DFT results

amorphous Al2SiO5 with one added Rh atom, in the +1 charge state, mean over the most stable site of each cell by DFT (r2SCAN) (remark: this method missed its lab check; a learned potential made the glass) → distance from Rh to its nearest atom 2.17 Å